YMn₆SnGe₅ (P6̄m2, hexagonal); PBEsol; density of states within about 0.4 eV of the Fermi energy 0.572 states/eV per atom; spin polarization near the Fermi level 6.91 %; maximum local spin moment 2.045 μB
TiB(010) surface (Pnma, orthorhombic), 6.1 Å thick layer; r2SCAN (remark: doubtful: it includes the strain energy of another functional's geometry); specific surface energy 3.30 J/m^2
L12 PtNi₃(111) surface, 4.2 Å thick layer; SevenNet-l3i5 (machine-learned potential); specific surface energy 1.58 J/m^2
Y₂CO (R3̄m, rhombohedral), N substituting for O, 1/7 substitution; PBEsol; density of states within about 0.4 eV of the Fermi energy 0.245 states/eV per atom
ThPTe (P4/nmm, tetragonal); r2SCAN; theoretical electronic band gap 0.00 eV
LiBiO₃(112̄0) surface (R3̄c, rhombohedral), 10.9 Å thick layer; HSE06@PBE; electron affinity (EA) 7.61 eV
Zn₃InGaO₆ (R3m, rhombohedral), Sn substituting for In, 1/4 substitution; PBEsol (remark: doubtful); ΔE_sub 0.32 eV
Sc₅GaN₆ (P3̄m1, trigonal); r2SCAN; a-axis length 3.159 Å; cell length c 15.33 Å
WMo₂CrN₄ (P3̄m1, trigonal); PET-OMat-S (machine-learned potential); average volume per atom 9.7 A^3/atom
GaAlO₃ (R3m, rhombohedral), neutral Ga-site vacancy (6-fold site), vs. pure elements, 40 atoms/cell; PET-OMat-S (machine-learned potential); energy of formation 8.23 eV
TiVTe₄ (P2/m, monoclinic), nanosheet, 1-layer slab; rVV10; density of states within about 0.2 eV of the Fermi energy 0.549 states/eV per atom; spin polarization near the Fermi level 47.32 %; maximum local spin moment 1.374 μB
rutile TiO2 (P42/mnm), (100) surface, 11.6 Å film; PBE; specific surface energy 0.65 J/m^2 [measured: TiO2 (rutile, P42/mnm): mean surface energy = 2.2 J/m² (calorimetry)]